First-principles data

| compound | space group | method | result |
|---|---|---|---|
| YCuSnSeS2 | Cmcm | r²SCAN | electron density-of-states effective mass 1.8 m_0; NC (300 K) 5.9e+19 per cm³; energy offset of the second conduction band from the first 0.20 eV; effective mass (holes) 1.3 m_0; effective hole mass for density of states calculations 2.7 m_0; valence-band effective DOS at 300 K 1.1e+20 per cm³ |
| AgPtInO4 | Imma | r²SCAN | electron density-of-states effective mass 0.48 m_0; NC (300 K) 8.3e+18 per cm³; energy offset of the second conduction band from the first 1.03 eV; effective mass (holes) 1.6 m_0; effective hole mass for density of states calculations 4.3 m_0; valence-band effective DOS at 300 K 2.2e+20 per cm³ |
| CsBiO2 | C2/c | r²SCAN | electron density-of-states effective mass 1.7 m_0; NC (300 K) 5.4e+19 per cm³; energy offset of the second conduction band from the first 0.70 eV; effective mass (holes) 2.9 m_0; effective hole mass for density of states calculations 4.2 m_0; valence-band effective DOS at 300 K 2.2e+20 per cm³ |
| C9H15CoNO7P2 | Cc | r2SCAN+rVV10 | electron density-of-states effective mass 13 m_0; NC (300 K) 1.2e+21 per cm³; energy offset of the next same-spin conduction band 1.07 eV; effective hole mass for density of states calculations 25 m_0; valence-band effective DOS at 300 K 3.2e+21 per cm³; energy offset ΔE to the next same-spin valence band 0.01 eV |
| LiRaCuF6 | P312 | r²SCAN | electron density-of-states effective mass 28 m_0; NC (300 K) 3.7e+21 per cm³; energy offset of the next same-spin conduction band 0.00 eV; effective mass (holes) 9.4 m_0; effective hole mass for density of states calculations 10 m_0; valence-band effective DOS at 300 K 8.2e+20 per cm³ |
| Ni2Mo3O8 | P63mc | r2SCAN+U | electron density-of-states effective mass 17 m_0; NC (300 K) 1.8e+21 per cm³; energy offset of the next same-spin conduction band 0.00 eV; effective mass (holes) 3.7 m_0; effective hole mass for density of states calculations 5.4 m_0; valence-band effective DOS at 300 K 3.2e+20 per cm³ |
| Na3Fe3(PO4)4 | C2/c | r2SCAN+U | electron density-of-states effective mass 24 m_0; NC (300 K) 3e+21 per cm³; energy offset of the next same-spin conduction band 0.00 eV; effective mass (holes) 48 m_0; effective hole mass for density of states calculations 13 m_0; valence-band effective DOS at 300 K 1.1e+21 per cm³ |
| Sr5Ca3Mn7TiO24 | Cm | r2SCAN+U | electron density-of-states effective mass 1.7 m_0; NC (300 K) 5.6e+19 per cm³; energy offset of the next same-spin conduction band 0.00 eV; exchange splitting between the conduction band minima of the two spin channels 0.00 eV; effective mass (holes) 1.7 m_0; effective hole mass for density of states calculations 2.4 m_0 |
| LiPmGeO4 | Pbcn | r²SCAN | electron density-of-states effective mass 0.48 m_0; NC (300 K) 8.3e+18 per cm³; energy offset of the second conduction band from the first 0.47 eV; effective mass (holes) 3.6 m_0; effective hole mass for density of states calculations 4.6 m_0; valence-band effective DOS at 300 K 2.4e+20 per cm³ |
| BaPuO4 | Pbcm | r²SCAN | electron density-of-states effective mass 7.1 m_0; NC (300 K) 4.8e+20 per cm³; energy offset of the next same-spin conduction band 0.00 eV; exchange splitting between the conduction band minima of the two spin channels 0.77 eV; effective mass (holes) 11 m_0; effective hole mass for density of states calculations 11 m_0 |
| Na2PdS2 | Immm | r²SCAN | electron density-of-states effective mass 2.7 m_0; NC (300 K) 1.1e+20 per cm³; energy offset of the second conduction band from the first 3.38 eV; effective mass (holes) 1.3 m_0; effective hole mass for density of states calculations 1.3 m_0; valence-band effective DOS at 300 K 3.6e+19 per cm³ |
| C5H12CuIN2S | P-1 | r2SCAN+rVV10 | electron density-of-states effective mass 2.3 m_0; NC (300 K) 8.6e+19 per cm³; energy offset of the second conduction band from the first 0.07 eV; effective mass (holes) 4.7 m_0; effective hole mass for density of states calculations 5.0 m_0; valence-band effective DOS at 300 K 2.8e+20 per cm³ |
| CrCm2O6 | C2/c | r²SCAN | electron density-of-states effective mass 5.9 m_0; NC (300 K) 3.6e+20 per cm³; energy offset of the next same-spin conduction band 0.00 eV; effective mass (holes) 5.4 m_0; effective hole mass for density of states calculations 6.3 m_0; valence-band effective DOS at 300 K 4e+20 per cm³ |
| C17H13N | C2/c | r2SCAN+rVV10 | electron density-of-states effective mass 2.9 m_0; NC (300 K) 1.2e+20 per cm³; energy offset of the second conduction band from the first 0.04 eV; effective mass (holes) 24 m_0; effective hole mass for density of states calculations 19 m_0; valence-band effective DOS at 300 K 2.1e+21 per cm³ |
| CeAgH2Br8 | P-1 | r2SCAN+rVV10 | electron density-of-states effective mass 7.4 m_0; NC (300 K) 5e+20 per cm³; energy offset of the next same-spin conduction band 0.58 eV; effective mass (holes) 2.8 m_0; effective hole mass for density of states calculations 5.0 m_0; valence-band effective DOS at 300 K 2.8e+20 per cm³ |
| NiCoP2O7 | C2 | r2SCAN+U | electron density-of-states effective mass 18 m_0; NC (300 K) 1.9e+21 per cm³; energy offset of the next same-spin conduction band 0.20 eV; effective mass (holes) 19 m_0; effective hole mass for density of states calculations 18 m_0; valence-band effective DOS at 300 K 1.9e+21 per cm³ |
| AgAl(SeO3)2 | Pna21 | r²SCAN | electron density-of-states effective mass 1.2 m_0; NC (300 K) 3.2e+19 per cm³; energy offset of the second conduction band from the first 0.06 eV; effective mass (holes) 3.7 m_0; effective hole mass for density of states calculations 4.9 m_0; valence-band effective DOS at 300 K 2.7e+20 per cm³ |
| Cd2Sn3O8 | C2/m | r²SCAN | electron density-of-states effective mass 0.25 m_0; NC (300 K) 3e+18 per cm³; energy offset of the second conduction band from the first 4.27 eV; effective mass (holes) 2.5 m_0; effective hole mass for density of states calculations 5.7 m_0; valence-band effective DOS at 300 K 3.4e+20 per cm³ |
| Tl2Cr2O7 | P-1 | r²SCAN | electron density-of-states effective mass 5.2 m_0; NC (300 K) 3e+20 per cm³; energy offset of the second conduction band from the first 0.01 eV; effective mass (holes) 2.4 m_0; effective hole mass for density of states calculations 4.9 m_0; valence-band effective DOS at 300 K 2.7e+20 per cm³ |
| InGa2AlSe6 | C2/c | r2SCAN+rVV10 | electron density-of-states effective mass 0.13 m_0; NC (300 K) 1.1e+18 per cm³; energy offset of the second conduction band from the first 1.10 eV; effective mass (holes) 0.62 m_0; effective hole mass for density of states calculations 2.2 m_0; valence-band effective DOS at 300 K 8.1e+19 per cm³ |
| KNaLiBr3 | P21/m | r2SCAN+rVV10 | electron density-of-states effective mass 0.38 m_0; NC (300 K) 5.9e+18 per cm³; energy offset of the second conduction band from the first 1.14 eV; effective mass (holes) 3.6 m_0; effective hole mass for density of states calculations 5.6 m_0; valence-band effective DOS at 300 K 3.3e+20 per cm³ |
| Ca4Te3Se | Cmmm | r2SCAN+rVV10 | electron density-of-states effective mass 0.82 m_0; NC (300 K) 1.9e+19 per cm³; energy offset of the second conduction band from the first 0.01 eV; effective mass (holes) 0.58 m_0; effective hole mass for density of states calculations 0.65 m_0; valence-band effective DOS at 300 K 1.3e+19 per cm³ |
| CsRbGeO2S | C2/m | r²SCAN | electron density-of-states effective mass 0.42 m_0; NC (300 K) 6.9e+18 per cm³; energy offset of the second conduction band from the first 1.23 eV; effective mass (holes) 1.8 m_0; effective hole mass for density of states calculations 2.1 m_0; valence-band effective DOS at 300 K 7.7e+19 per cm³ |
| Co3FeO8 | Cc | r2SCAN+U | electron density-of-states effective mass 5.7 m_0; NC (300 K) 3.4e+20 per cm³; energy offset of the next same-spin conduction band 0.09 eV; exchange splitting between the conduction band minima of the two spin channels 1.14 eV; effective mass (holes) 7.3 m_0; effective hole mass for density of states calculations 6.1 m_0 |
| KCrW2O8 | P-3m1 | r2SCAN+U | electron density-of-states effective mass 4.7 m_0; NC (300 K) 2.5e+20 per cm³; energy offset of the next same-spin conduction band 0.01 eV; effective mass (holes) 5.0 m_0; effective hole mass for density of states calculations 10 m_0; valence-band effective DOS at 300 K 8.1e+20 per cm³ |
| orthorhombic LuFeO3 | Pnma | r2SCAN+U | electron density-of-states effective mass 3.5 m_0; NC (300 K) 1.6e+20 per cm³; energy offset of the next same-spin conduction band 0.00 eV; effective mass (holes) 3.5 m_0; effective hole mass for density of states calculations 10 m_0; valence-band effective DOS at 300 K 8e+20 per cm³ |
| Li2SrPaF8 | I-4 | r²SCAN | electron density-of-states effective mass 28 m_0; NC (300 K) 3.6e+21 per cm³; energy offset of the next same-spin conduction band 0.11 eV; exchange splitting between the conduction band minima of the two spin channels 0.65 eV; effective hole mass for density of states calculations 32 m_0; valence-band effective DOS at 300 K 4.5e+21 per cm³ |
| Sr2Ir3O8 | C2/m | r²SCAN | electron density-of-states effective mass 5.4 m_0; NC (300 K) 3.1e+20 per cm³; energy offset of the next same-spin conduction band 0.13 eV; effective mass (holes) 3.6 m_0; effective hole mass for density of states calculations 4.8 m_0; valence-band effective DOS at 300 K 2.6e+20 per cm³ |
| K2(PF6)Br | C2/m | r²SCAN | electron density-of-states effective mass 0.53 m_0; NC (300 K) 9.6e+18 per cm³; energy offset of the second conduction band from the first 1.75 eV; effective mass (holes) 42 m_0; effective hole mass for density of states calculations 32 m_0; valence-band effective DOS at 300 K 4.5e+21 per cm³ |
| Cs2PbCuF6 | Fm-3m | r²SCAN | electron density-of-states effective mass 2.7 m_0; NC (300 K) 1.1e+20 per cm³; energy offset of the next same-spin conduction band 3.23 eV; effective mass (holes) 1.1 m_0; effective hole mass for density of states calculations 1.9 m_0; valence-band effective DOS at 300 K 6.7e+19 per cm³ |
| Sr2NAt | R-3m | r2SCAN+rVV10 | electron density-of-states effective mass 0.22 m_0; NC (300 K) 2.7e+18 per cm³; energy offset of the second conduction band from the first 2.05 eV; effective mass (holes) 9.6 m_0; effective hole mass for density of states calculations 23 m_0; valence-band effective DOS at 300 K 2.7e+21 per cm³ |
| BiMn2O2(AsO4) | Pnma | r2SCAN+U | electron density-of-states effective mass 2.2 m_0; NC (300 K) 8.1e+19 per cm³; energy offset of the next same-spin conduction band 0.00 eV; effective mass (holes) 2.5 m_0; effective hole mass for density of states calculations 3.3 m_0; valence-band effective DOS at 300 K 1.5e+20 per cm³ |